Task: estimate the DFT (PBEsol) result for hexagonal RhCu₆Pt [P-6m2, hexagonal].
Answer: C33 317.1 GPa, C44 42.01 GPa, polycrystalline Poisson's ratio ν (Hill average) 0.396, polycrystalline longitudinal sound velocity 4.673 km/s, polycrystalline shear wave velocity 1.941 km/s and Debye temperature derived from elastic moduli 284.2 K

Task: estimate the PBEsol+D3 result for rhombohedral Ga₃Al₅PAs₇ [R3m, rhombohedral] (P = 3 GPa).
Answer: directional harmonic mean hole mass ⟨1/m_h*⟩⁻¹ 0.239 m_e

Task: estimate the PET-OMat-S (machine-learned potential) result for rhombohedral CuSiO₃ [R-3, rhombohedral] (remark: doubtful: the cell is unstable against strain in DFT).
Answer: C11 302.2 GPa, C12 208.3 GPa, C13 91.70 GPa, C33 272.8 GPa and C44 -104.8 GPa

Task: estimate the MGGAC result for triclinic C₁₈H₁₄O₂S₂ [P-1, triclinic] (remark: doubtful).
Answer: directional harmonic mean hole mass ⟨1/m_h*⟩⁻¹ 1.572 m_e

Q: What does DFT (PBEsol) give for monoclinic Ba₂Bi₂O₇ [C2/m, monoclinic]?
A: The E_form is -1.60 eV/atom.

Q: What does MS2 give for orthorhombic YScInN₃ [Imm2, orthorhombic] (uniaxial [001] strain of +1.5%, laterally clamped)?
A: The E(ε) − E(0) is 2.623 meV atom⁻¹ and the longitudinal stress in uniaxial tension (+) or compression (−) is 5.036 GPa.

Task: estimate the DFT (PBEsol) result for trigonal Li₂PbF₆ [P-31m, trigonal].
Answer: mean atomic volume 11.4 Å³ per atom

Q: What does non-SCC DFTB+LJ (tight binding) give for monoclinic benzene (C₆H₆) (P = 3 GPa)?
A: The calculated min. direct gap is 5.412 eV.

Task: estimate the SevenNet-0 (machine-learned potential) result for Ba2Zr2O5 [P4/mmm].
Answer: C44 43.69 GPa, polycrystalline Poisson's ratio ν (Hill average) 0.282, polycrystalline longitudinal sound velocity 5.748 km/s, polycrystalline shear wave velocity 3.166 km/s and Debye temperature derived from elastic moduli 408.9 K

Q: What does HSEsol give for BaPd2Sb2 [I4/mmm] (+2.4% uniaxial strain along [100])?
A: The density of states N(E) averaged over approximately E_F ± 0.2 eV is 0.361 states/eV per atom.

Task: estimate the DFT (PBEsol) result for monoclinic Sr₃Mg₂P₄ [C2/m, monoclinic] (biaxially strained by -1% in the (100) plane).
Answer: E(ε) − E(0) 1.980 meV atom⁻¹ and mean in-plane stress (negative in compression) -1.258 GPa

Q: What does WC give for CuAu-ordered CuGaS2 [P-4m2]?
A: The calculated E_gap is 0.62 eV.
In the lab, CuGaS2 (chalcopyrite, I-42d) shows a band gap of 2.43 eV (direct).

Task: estimate the MACE-MPA-0 (machine-learned potential) result for rhombohedral Zr₄WN₅ [R-3m, rhombohedral].
Answer: bulk modulus K 254 GPa

Task: estimate the r2SCAN-L result for hexagonal ordered Hf₂Te₀.₅S₀.₅ [P-6m2, hexagonal] (P-6m2-ordered, unlike-pair fraction 50%) (remark: doubtful: it includes the strain energy of another functional's geometry).
Answer: E_form -0.72 eV/atom

Q: What does HISS give for cubic K₂TaAlO₆ [Fm-3m, cubic]?
A: The calculated E_gap is 0.00 eV.

Q: What does r2SCAN+D3(BJ)-ATM give for monoclinic NbSn₂Se₂S₄ [C2/m, monoclinic] (biaxially strained by -0.75% in the (001) plane)?
A: The density of states N(E) averaged over approximately E_F ± 0.2 eV is 0.222 states/eV per atom, the E(ε) − E(0) is 0.730 meV atom⁻¹ and the mean in-plane stress (negative in compression) is -0.699 GPa.

Task: estimate the HSE06 hybrid DFT result for monoclinic Ta₂MoWSi₂C₆ [Cm, monoclinic] (+2.4% biaxial (001) strain at constant perpendicular cell length).
Answer: calculated E_gap 0.00 eV

Q: What does DFT (PBEsol) give for cubic Fe₁₃Ge₃ [Pm-3m, cubic] (uniaxial strain ε = -0.75% along [110])?
A: The net magnetic moment μ is 1.53 μ_B/atom.

Q: What does PET-OMat-S (machine-learned potential) give for hexagonal SrCoNi₄ [P-6m2, hexagonal] (remark: without LO-TO splitting)?
A: The top zone-centre optical mode is 266 cm⁻¹.

Q: What does r2SCAN+rVV10 give for trigonal VHf₃S₄Te₄ [P3m1, trigonal] (shear strain of +1.2% between the [11-20] and [0001] directions)?
A: The shear stress τ is 0.075 GPa.

Task: estimate the r2SCAN meta-GGA result for Cs2HfI3Cl3 [Fmm2].
Answer: directional harmonic mean hole mass ⟨1/m_h*⟩⁻¹ 0.766 m_e

Q: What does HSE06 hybrid DFT give for D019 WIr₃?
A: The density of states N(E) averaged over approximately E_F ± 0.2 eV is 0.444 states/eV per atom.

Q: What does DFT-LDA give for B8 BeSe (P = 2 GPa)?
A: The directional harmonic mean hole mass ⟨1/m_h*⟩⁻¹ is 0.395 m_e.

Task: estimate the rVV10 result for trigonal Fe₂Ga₂S₅ [P-3m1, trigonal] (remark: not the ground state).
Answer: net magnetic moment μ 0.80 μ_B/atom